DFT results

Compound & System & Method & Remark & Solute segregation energy, referenced to a substitutional site in bulk Ru (negative values favour segregation) [eV] \\
\hline
Cr impurity at the (11-24) symmetric tilt boundary with [1-100] tilt axis in hexagonal close-packed Ru & Ru substitutional site, 1.8 Å off the boundary plane, 1 solute/0.65 nm² & r²SCAN & this method missed its lab check & -0.03 \\